Calculated properties

crystal	theory	remark	base-10 logarithm of the desorption rate constant in s⁻¹ at 200 °C	base-10 logarithm of the desorption rate constant in s⁻¹ at 300 °C	base-10 logarithm of the desorption rate constant in s⁻¹ at 400 °C
surface-bound CH₂CHCCH on IrSi (011) in the b < a < c axis setting, Si-terminated	detailed balance with unit sticking on rev-vdW-DF2	this method missed its lab check on binding energies	-9.9	-4.7	-1.1